First-principles data

We ran r2SCAN meta-GGA on Na on Zn's site at the threading screw (c-type) dislocation in ZnO (space group P63mc) (Burgers vector [0001], line along [0001], lowest core structure found, one defect per 10.4 Å of line) and found that its nearest-neighbor distance of Na at the dislocation core, charge state -1 is 2.37 angstrom, its Löwdin charge on Na at the dislocation core in charge state -1 is 0.69 e, its separation between the most favourable binding site and the centre of the dislocation core in charge state -1 is 1.9 angstrom and its percentage excess in Voronoi volume, in the pristine core, at its preferred site in charge state -1 is 7.7 %.